## YbC6 (P63/mmc)
DFT (r2SCAN) results
optical absorption per unit volume of a small spherical particle in water between 400 and 700 nm: 54 μm²/μm³
optical absorption per unit volume of a small spherical particle in water between 700 and 1350 nm: 7.8 μm²/μm³

## HfZr2Ti (I-4m2)
DFT (r2SCAN) results
optical absorption per unit volume of a small spherical particle in water between 400 and 700 nm: 16 μm²/μm³
optical absorption per unit volume of a small spherical particle in water between 700 and 1350 nm: 4.7 μm²/μm³

## Y3RhPt2GaSn2 (Amm2)
DFT (r2SCAN) results
optical absorption per unit volume of a small spherical particle in water between 400 and 700 nm: 11 μm²/μm³
optical absorption per unit volume of a small spherical particle in water between 700 and 1350 nm: 5.9 μm²/μm³

## La2SnO2 (I4/mmm)
DFT (r2SCAN) results
optical absorption per unit volume of a small spherical particle in water between 400 and 700 nm: 6.2 μm²/μm³
optical absorption per unit volume of a small spherical particle in water between 700 and 1350 nm: 27 μm²/μm³

## HfMnRu2 (Fm-3m)
DFT (r2SCAN) results
optical absorption per unit volume of a small spherical particle in water between 400 and 700 nm: 12 μm²/μm³
optical absorption per unit volume of a small spherical particle in water between 700 and 1350 nm: 4.6 μm²/μm³

## Sc5NiPd4 (P4/mmm)
DFT (r2SCAN) results
optical absorption per unit volume of a small spherical particle in water between 400 and 700 nm: 29 μm²/μm³
optical absorption per unit volume of a small spherical particle in water between 700 and 1350 nm: 7.3 μm²/μm³

## Au2Zn2Al (Pmmn)
DFT (r2SCAN) results
optical absorption per unit volume of a small spherical particle in water between 400 and 700 nm: 21 μm²/μm³
optical absorption per unit volume of a small spherical particle in water between 700 and 1350 nm: 1.7 μm²/μm³

## Ti3AlN (Pm-3m)
DFT (r2SCAN) results
optical absorption per unit volume of a small spherical particle in water between 400 and 700 nm: 12 μm²/μm³
optical absorption per unit volume of a small spherical particle in water between 700 and 1350 nm: 6.2 μm²/μm³

## Mg8PdIn2 (I4/mmm)
DFT (r2SCAN) results
optical absorption per unit volume of a small spherical particle in water between 400 and 700 nm: 8.1 μm²/μm³
optical absorption per unit volume of a small spherical particle in water between 700 and 1350 nm: 2.6 μm²/μm³

## ZnSnSb2 (P-4m2)
r2SCAN+rVV10 results
optical absorption per unit volume of a small spherical particle in water between 400 and 700 nm: 6.9 μm²/μm³
optical absorption per unit volume of a small spherical particle in water between 700 and 1350 nm: 2.6 μm²/μm³

## Y5CuAl4 (P4/mmm)
DFT (r2SCAN) results
optical absorption per unit volume of a small spherical particle in water between 400 and 700 nm: 14 μm²/μm³
optical absorption per unit volume of a small spherical particle in water between 700 and 1350 nm: 3.9 μm²/μm³

## AcAuZn (P63/mmc)
DFT (r2SCAN) results
optical absorption per unit volume of a small spherical particle in water between 400 and 700 nm: 35 μm²/μm³
optical absorption per unit volume of a small spherical particle in water between 700 and 1350 nm: 3.4 μm²/μm³